Simulation summary

Q: What does HSE06 on r2SCAN geometries give for an O atom (bonded to 3 In and 1 Zn; 3.42 Å from the defect) at an O vacancy (charge 0; the missing O was bonded to 4 In; nearest metals In at 2.0 Å, In at 2.0 Å, In at 2.5 Å, In at 2.6 Å and In at 3.3 Å) in amorphous InZnO_x (In/Zn = 2/1) (remark: such values missed their lab check; a learned potential made the glass; it may ionize in a larger cell; includes a lasting rearrangement of the glass)?
A: The NQCC C_Q for ¹⁷O is 2.54 MHz.

Q: What does LAK on r2SCAN geometries give for an O atom (bonded to 2 Ga and 2 Zn; 3.34 Å from the defect) at an O vacancy with one H 2.9 Å away (charge -1; as H on metal; the missing O was bonded to 1 Ga and 2 Zn; the metals nearest to the vacant site are Ga at 1.5 Å, Zn at 1.7 Å, Zn at 1.8 Å, Zn at 2.7 Å and Ga at 3.3 Å) in amorphous indium gallium zinc oxide with an atomic ratio of In:Ga:Zn = 1:3:6 (remark: such values missed their lab check; a learned potential made the glass; metals trap two of the electrons, and in HSE06 such forms are almost never as stable as charge +1)?
A: The NQCC C_Q for ¹⁷O is -3.02 MHz.

Task: estimate the HSE06 on r2SCAN geometries result for an O atom (bonded to 3 In and 1 Zn; 3.04 Å from the defect) at interstitial H (charge -1; as H on metal; nearest metals In at 1.8 Å, Ga at 2.5 Å, Zn at 2.7 Å, In at 3.0 Å and Ga at 3.1 Å) in amorphous indium gallium zinc oxide with an atomic ratio of In:Ga:Zn = 3:2:1 (remark: such values missed their lab check; a learned potential made the glass; usually not the lowest form at this charge).
Answer: NQCC C_Q for ¹⁷O 3.83 MHz

Task: estimate the LAK on r2SCAN geometries result for an O atom (bonded to 2 In and 2 Ga; 3.71 Å from the defect) at an O vacancy holding one H (charge -1; as H on metal; the missing O was bonded to 1 In and 3 Ga; nearest metals Ga at 1.4 Å, Ga at 2.0 Å, Ga at 2.3 Å, In at 3.1 Å and Ga at 3.3 Å) in amorphous InGaO_x (In/Ga = 1/2) (remark: such values missed their lab check; a learned potential made the glass; metals trap two of the electrons, and in HSE06 such forms are almost never as stable as charge +1).
Answer: NQCC C_Q for ¹⁷O -3.79 MHz

Q: What does r²SCAN give for an O atom (bonded to 2 Ga and 1 Zn; 2.54 Å from the defect) at an O vacancy holding one H (charge -1; as H on metal; the missing O was bonded to 2 Ga and 1 Zn; nearest metals Ga at 1.6 Å, Ga at 1.6 Å, Zn at 2.3 Å, Ga at 2.9 Å and Ga at 3.1 Å) in amorphous GaZnO_x (Ga/Zn = 5/1) (remark: such values missed their lab check; a learned potential made the glass; metals trap two of the electrons)?
A: The NQCC C_Q for ¹⁷O is 4.86 MHz and the electric-field-gradient (EFG) asymmetry η is 0.11.

Q: What does r²SCAN give for an O atom (bonded to 1 In and 2 Ga; 3.85 Å from the defect) at an O vacancy (charge +2; the missing O was bonded to 1 In and 2 Ga; nearest metals Ga at 2.1 Å, Ga at 2.4 Å, In at 2.5 Å, Ga at 3.6 Å and Ga at 3.6 Å) in amorphous InGaO_x (In/Ga = 1/5) (remark: such values missed their lab check; a learned potential made the glass; includes a lasting rearrangement of the glass)?
A: The NQCC C_Q for ¹⁷O is 4.66 MHz and the electric-field-gradient (EFG) asymmetry η is 0.42.

Task: estimate the HSE06 on r2SCAN geometries result for an O atom (bonded to 4 In at 2.16 to 2.27 Å) in amorphous In-Ga oxide (In:Ga = 1:1) (defect-free, quenched sample 8) (remark: such values missed their lab check; a learned potential made the glass).
Answer: NQCC C_Q for ¹⁷O 2.81 MHz

Q: What does HSE06 on r2SCAN geometries give for an O atom (bonded to 3 Ga at 1.79 to 2.19 Å) in amorphous Ga2O3 (defect-free quenched configuration #7) (remark: such values missed their lab check; a learned potential made the glass; the sign means little, as η is near 1)?
A: The NQCC C_Q for ¹⁷O is 4.45 MHz.